Calculated properties

compound	system	method	length of the defect's H-B bond [Å]
alpha-beryllium monoxide	boron–hydrogen defect pair (B_Be–H_i), charge 0, Cs symmetry	PBEsol at r2SCAN's lattice	1.164